Li2TeO3 (Cc, #9) | PBE (remark: doubtful: it includes the strain energy of another functional's geometry) | enthalpy of formation: -1.44 eV atom⁻¹
chalcopyrite CuGaSe2 (I-42d, #122) | BLYP (remark: doubtful: it includes the strain energy of another functional's geometry) | enthalpy of formation: -0.50 eV atom⁻¹ [lab value: formation enthalpy -316.6 kJ/mol]
Pb2Sn2Se2TeS (P4/mmm, #123), (1,1) superlattice | rSCAN (remark: doubtful: it includes the strain energy of another functional's geometry) | enthalpy of formation: -0.44 eV atom⁻¹
scandium gallium aluminum oxide (ScGaAl2O6) (Cm, #8), (2,2) superlattice | PBEsol | enthalpy of formation: -2.88 eV atom⁻¹
SrTl2 (P63/mmc) | PET-OMat-S (machine-learned potential) | enthalpy of formation: -0.35 eV atom⁻¹
CdHgZn2Se2Te2 (Pm, #6), (1,1) superlattice | r2SCAN (remark: doubtful: it includes the strain energy of another functional's geometry) | enthalpy of formation: -0.55 eV atom⁻¹
MoSeTe, nanosheet | PET-OMAD-S (machine-learned potential) (remark: doubtful: it includes the strain energy of another functional's geometry) | enthalpy of formation: -0.44 eV atom⁻¹
antiperovskite ZnCNi3 | PBEsol | enthalpy of formation: -0.09 eV atom⁻¹
ZrSnGeSiO8 (Pm, #6), (1,1) superlattice | SevenNet-0 (machine-learned potential) | enthalpy of formation: -2.23 eV atom⁻¹
Cd2TeSe (P63mc) | r²SCAN+rVV10 (remark: doubtful: it includes the strain energy of another functional's geometry) | enthalpy of formation: -0.59 eV atom⁻¹
Pd2AsPBr2 (P21) | PW91 (remark: doubtful: it includes the strain energy of another functional's geometry) | enthalpy of formation: -0.20 eV atom⁻¹
Ti2Cr2CN3 (Cmm2, #35), (2,2) superlattice | revTPSS (remark: doubtful: it includes the strain energy of another functional's geometry) | enthalpy of formation: -0.99 eV atom⁻¹
Pd2GeSi (Pmn21) | PBE | enthalpy of formation: -0.49 eV atom⁻¹
Zr2SiGeO8 (I-4, #82) | PBEsol | enthalpy of formation: -2.95 eV atom⁻¹
Zr2CN (P-6m2, #187) | LDA (remark: doubtful: it includes the strain energy of another functional's geometry) | enthalpy of formation: -1.44 eV atom⁻¹
ordered NiSe0.5S0.5 (R3m, #160), (1,1) superlattice | PBEsol | enthalpy of formation: -0.40 eV atom⁻¹